DFT results

Task: estimate the PBEsol result for HfTi2V6Mn3 (Immm) ((001) in-plane biaxial strain of -2.4%).
Answer: electronic DOS in a window of about ±0.4 eV centered on the Fermi energy 1.023 states/eV per atom, strain-induced change in total energy 16.79 meV/atom and direction-averaged in-plane stress σip (positive for tension) -8.550 GPa

Q: What does r2SCAN give for La2Ag4ZnIn3 (Amm2) (+4.5% shear strain between [100] and [010]) (remark: without LO-TO splitting)?
A: The highest optical phonon frequency at Γ is 218 1/cm.

Q: What does HSEsol give for TaPd (P4/mmm)?
A: The electronic DOS in a window of about ±0.2 eV centered on the Fermi energy is 0.537 states/eV per atom and the average band velocity magnitude at EF is 7.470 10⁵ m/s.

Q: What does PBEsol give for Mg3Zn2O5 (R-3m) (under 6 GPa)?
A: The frequency of the lowest Γ-point optical mode (negative values denote imaginary frequencies) is 99.52 1/cm, the lattice thermal conductivity (κxx + κyy + κzz)/3 at 300 K is 12.74 W m-1 K-1, the lattice thermal conductivity κ⊥ (normal to c) at 300 K is 14.87 W m-1 K-1, the κL along the c axis at 300 K is 8.496 W m-1 K-1 and the direction-averaged lattice contribution to the thermal conductivity at 300 K with every element isotopically pure is 13.18 W m-1 K-1.

Q: What does HSE06 give for VCr7 (I4/mmm) (remark: without LO-TO splitting)?
A: The highest optical phonon frequency at Γ is 386 1/cm.

Task: estimate the r2SCAN result for Fe5Ni (P4/mmm) (+3% uniaxial strain along [001], other dimensions held) (remark: not the ground state).
Answer: average nearest-neighbor distance ⟨dNN⟩ 2.473 angstrom, minimum first-shell distance around Ni 2.473 angstrom and distance from nickel to the furthest atom in its first coordination sphere 2.534 angstrom

Q: What does HSE06@PBE give for rock-salt CsF (Fm-3m) (+1.6% uniaxial strain along [001], other dimensions held)?
A: The calculated smallest direct gap is 7.715 eV.

Q: What does PET-OMat-S (machine-learned potential) give for Sr2CoAuP (P4/mmm)?
A: The E_f is -0.48 eV atom⁻¹.

Q: What does PET-OMAD-S (machine-learned potential) give for Ag2ZnPbSe4 (I-4)?
A: The frequency of the lowest Γ-point optical mode (negative values denote imaginary frequencies) is 35.81 1/cm, the lattice thermal conductivity (κxx + κyy + κzz)/3 at 300 K is 1.308 W m-1 K-1, the lattice thermal conductivity κ⊥ (normal to c) at 300 K is 1.333 W m-1 K-1, the κL along the c axis at 300 K is 1.258 W m-1 K-1 and the direction-averaged lattice contribution to the thermal conductivity at 300 K with every element isotopically pure is 1.311 W m-1 K-1.

Task: estimate the PBEsol+DMFT result for TaW2Mo (Immm) (under 16 GPa).
Answer: largest long-lived d-shell local moment in the paramagnetic state 0.000 Bohr magnetons, maximum short-time (τ = 0) d-shell moment 1.702 Bohr magnetons and quasi-particle mass in units of the bare band mass 1.018

Q: What does HSE03 give for RhCd (P2_13) (in the RhSn lattice)?
A: The calculated Eg is 0.00 eV.

Q: What does r2SCAN+D3(BJ)-ATM give for RbLiMoO4 (I-4)?
A: The total (electronic + ionic) dielectric constant is 5.2.

Task: estimate the MACE-MPA-0 (machine-learned potential) result for CoPdNi2N (P4/mmm).
Answer: K0 197 GPa

Q: What does BEEF-vdW give for hexagonal TaB2?
A: The electronic DOS in a window of about ±0.2 eV centered on the Fermi energy is 0.360 states/eV per atom and the average band velocity magnitude at EF is 8.385 10⁵ m/s.

Q: What does PBEsol give for BaPdAs2 (Cmcm)?
A: The E_f is -0.87 eV atom⁻¹.

Task: estimate the LDA result for HgMg3Te3Se (Pm) (remark: doubtful).
Answer: one-third of the trace of the high-frequency dielectric tensor 7.312 and direction-averaged n(0) 2.704